Calculated properties

[CCSD(T)//ωB97X-D3(BJ)] gas-phase dissociative attachment (e + SiH2(OSiH3) → SiH3O⁻ + SiH2) (remark: not checked against measurements): thermochemical threshold energy at 0 K = 1.24 eV
[ωB97M-V/C-PCM//B3LYP-D4] reaction in water in which HO2⁻ oxidizes the Ge–Si bond of Ge(OSiH3)3-SiH3 (a molecular model of SiGe underneath its native oxide), stepwise oxidation mechanism, 3 additional explicit waters, etchant concentration 1 mol/L (remark: this method missed its lab check): Gibbs energy of the product complex relative to the separated reactants (25 °C) = -484.7 kJ/mol
[ωB97M-V//ωB97X-D3(BJ)] the gas-phase dissociative ionization e⁻ + As(OEt)2 → As(OEt)⁺ + OEt + 2 e⁻ (remark: not checked against measurements; a structure keeps a stray imaginary mode): thermochemical threshold energy at 0 K = 10.76 eV
[r²SCAN+rVV10] wurtzite AlN with Sr on 4.17% of the cation sites and Zr on 4.17% of the cation sites, stress-free, one quasi-random Al44Sr2Zr2N48 cell: volume per cation site = 21.76 Å³, c/a ratio = 1.589, mean internal parameter u = 0.3842
[HISS] HfSiO4 (I41/amd), P on Si's site, net spin 1 μB at charge -4 and 0 μB at charge -5 (remark: it has rearranged away from the named sites; one charge is never the lowest (negative U); an unsure charge correction; this method missed its lab check): transition level above valence band (-4/-5) = 7.31 eV, transition level below conduction band (-4/-5) = 0.90 eV
[r²SCAN+rVV10] α-AlF3(01-12) decorated with a single added AlF3 unit, ligand transfer F* + SiCl4 → Cl* + SiFCl3, which hands Cl to the added Al atom (originally bonded to 5 F; already with 2 Cl in place of as many F), 1.92 nm² supercell (remark: not checked against measurements): adsorption energy before reaction (negative if bound) = -0.69 eV
[r²SCAN+rVV10//rev-vdW-DF2] solid Zn(C12H27N2Si)(Et) (C12H27N2Si has SMILES CC(C)(C)[N-][Si](C)(C)CN1CCCCC1), 2 formula units per primitive cell of the P-1 molecular crystal (remark: the same calculation in rev-vdW-DF2 missed its lab check on differences between like compounds): static sublimation energy (no vibrations) = 123.1 kJ/mol, sublimation enthalpy at 298 K (estimated as the static energy minus 2RT) = 118.2 kJ/mol
[HSE06] InAl7N8 (Cm), Mn on Al's site, an ordered alloy, on the 4b site with 4 N neighbours at a mean 1.90 Å: distance from the Mn atom to its nearest neighbour, N (charge +2) = 1.78 Å, displacement of the Mn atom from the lattice site (charge +2) = 0.02 Å, distance from the Mn atom to its nearest neighbour, N (charge +1) = 1.84 Å, displacement of the Mn atom from the lattice site (charge +1) = 0.03 Å, distance from the Mn atom to its nearest neighbour, N (charge 0) = 1.91 Å, displacement of the Mn atom from the lattice site (charge 0) = 0.02 Å
[DD-PBE0] O interstitial in amorphous Ga-Zn-O (Ga:Zn = 2:1), peroxo site, q = 0 geometry: d(O–Ga) = 1.89 Å, d(O–Zn) = 2.22 Å, d(O′–Ga) = 1.86 Å, d(O′–Zn) = 2.05 Å (remark: a learned potential made the glass; not checked against measurements, and a related check on crystals missed; a single hole may be bound too weakly; one site in one model): transition level below conduction band (0/-1) = 1.86 eV, transition level below conduction band (-1/-2) = 2.55 eV, transition level above valence band (0/-1) = 2.79 eV, transition level above valence band (-1/-2) = 2.11 eV
[HSE06] GaAs, substitutional vanadium impurity at the Ga site (remark: a charge may not be stable; this method missed its lab check): highest stable charge = 0.00 e, lowest stable charge = -1 e
[HSE06] amorphous SiO2 layer on beta-Ga2O3(-201), Ga atom (bonded to 4 O at 1.81 to 1.94 Å; 0.6 Å into the β-Ga2O3 from the interface) in a stack (remark: one small model of the interface): intrinsic-atomic-orbital (IAO) charge of Ga (ground state) = 1.19 e
[rev-vdW-DF2//r²SCAN+rVV10] AlMe2Cl adsorbed on Si0.5Ge0.5(100), with OH on each dimer's Si and H on its Ge, on alternate sides of the row, undissociated, 0.82 molecules/nm² (remark: not checked against measurements; one random arrangement of the alloy; counts from the monomer, though the vapour can be largely dimers): adsorption energy (negative if bound) = -1.43 eV